Computed values

With DFT-r2SCAN, we obtain for the (021) facet of LiBi₃Si₂O₉ [P2₁/c, #14] a surface energy of 0.4 J/m².
Calculations on the (011̄8) facet of Zr₃TiC₄ [R3̄m, #166] with DFT-r2SCAN yield a surface energy of 1.7 J/m².
Calculations on the (30-32) surface of Sc2NbB6 [P6/mmm] with DFT-r2SCAN yield a surface energy of 3.1 J/m².
With DFT-r2SCAN, we obtain for the (110) facet of Gd₂Ti₂O₇ pyrochlore a surface energy of 1.1 J/m².
Calculations on the (001) facet of Pd₅Ag₂Sb [I4/mmm, #139] with DFT-r2SCAN yield a surface energy of 1.3 J/m².
With DFT-r2SCAN, we obtain for the (111) surface of BaPtAuSn2 [P4/nmm] a surface energy of 0.8 J/m².
In the lab, CdO (Fm-3m) shows a mean surface energy of 0.5 J/m² (rough surface enthalpy from heat of dissolution of powder, heat of solution calorimetry). Calculations on the (210) surface of CdO [Pm-3m] with DFT-r2SCAN (remark: perhaps lowered by a distortion) yield a surface energy of 0.7 J/m².
Calculations on the (121) surface of V5GaC2 [Immm] with DFT-r2SCAN yield a surface energy of 2.7 J/m².
Calculations on the (211) facet of Sc₃Ni₂ [P4/mbm, #127] (without spin polarization) with DFT-r2SCAN yield a surface energy of 1.4 J/m².
Calculations on the (211) surface of CsCl-type TmCd [Pm-3m] with DFT-r2SCAN yield a surface energy of 1.2 J/m².
Calculations on the (201) facet of Nb₄CoSi [P4/mcc, #124] (without spin polarization) with DFT-PBEsol yield a surface energy of 2.8 J/m².
With DFT-r2SCAN, we obtain for the (201̄) facet of Nb₃NiSi₃ [C2/m, #12] (without spin polarization) a surface energy of 2.0 J/m².
With r2SCAN+rVV10, we obtain for the (112) facet of CaNd₂Te₄ [I4̄2d, #122] (remark: perhaps lowered by a distortion) a surface energy of 0.7 J/m².
With DFT-r2SCAN, we obtain for the (011̄2) facet of Ba₂MnRuO₆ [R3̄m, #166] a surface energy of 0.8 J/m².
With DFT-r2SCAN, we obtain for the (211) surface of LiZnP [F-43m] a surface energy of 0.9 J/m².
With DFT-r2SCAN, we obtain for the (001) facet of ZrCuGe₂ [P4/nmm, #129] a surface energy of 1.5 J/m².
Calculations on the (101̄) facet of FeRh₆In₃ [P2₁/m, #11] with DFT-r2SCAN yield a surface energy of 1.6 J/m².
With r2SCAN+rVV10, we obtain for the (20-3) surface of Sn16Sb(BF4)7F28 [Cm] a surface energy of 0.2 J/m².
Calculations on the (11-20) surface of NdVGe3 [P63/mmc] with DFT-r2SCAN yield a surface energy of 1.2 J/m².
Calculations on the (21-30) surface of SrCo2Al9 [P6/mmm] (no spin) with DFT-r2SCAN yield a surface energy of 1.5 J/m².
With DFT-r2SCAN, we obtain for the (120) facet of Y₁₆Al₁₅MoO₄₈ [P1̄, #2] a surface energy of 1.6 J/m².
Calculations on the (13̄4) facet of Mg₈Hg₃SnS₁₂ [P1, #1] with DFT-r2SCAN yield a surface energy of 0.5 J/m².
With r2SCAN+rVV10, we obtain for the (112̄0) facet of Co₂Ga₂Ge [P3̄m1, #164] (without spin polarization) a surface energy of 1.7 J/m².
Calculations on the (011) facet of MgAu₂In₂ [Pmmn, #59] with DFT-r2SCAN yield a surface energy of 0.8 J/m².
With DFT-r2SCAN, we obtain for the (001) surface of Zr4SiC2 [Cmcm] a surface energy of 2.0 J/m².
With r2SCAN+rVV10, we obtain for the (310) facet of B2 OsAl a surface energy of 3.1 J/m².
With DFT-r2SCAN, we obtain for the (101̄1) facet of SmGeO [R3̄m, #166] a surface energy of 1.0 J/m².
Calculations on the (112̄3) facet of Nb₂Ni₃Ga [P6₃/mmc, #194] with DFT-r2SCAN yield a surface energy of 2.4 J/m².
With DFT-r2SCAN, we obtain for the (103) facet of ZrNb₂ [I4/mmm, #139] a surface energy of 2.0 J/m².
With DFT-r2SCAN, we obtain for the (101̄0) facet of K₃Ta₃O₆(BO₃)₂ [P6̄2m, #189] a surface energy of 1.1 J/m².
With r2SCAN+rVV10, we obtain for the (105) facet of La₅Bi₄Se [Immm, #71] a surface energy of 0.6 J/m².
Calculations on the (112̄0) facet of NiCuAl [P3̄m1, #164] (without spin polarization) with DFT-r2SCAN yield a surface energy of 1.8 J/m².